Computed values

Within DFT-LDA, the (100) FeCo3Pd3 surface (Imm2) (film 5.3 angstroms in thickness) is found to have a magnetic moment of 1.35 μB/atom.

the (001) neodymium monophosphide surface (Fm-3m) (film 5.8 angstroms in thickness) was studied in LDA+U+SOC, where its magnetic moment equals 1.46 μB/atom.

K2NiCl5 (I4mm) was studied in r2SCAN50, where its magnetic moment equals 0.12 μB/atom.

A 2D slab of TiMnS4 (P2/m) (2L) was studied in r2SCAN meta-GGA, where its magnetic moment equals 0.50 μB/atom.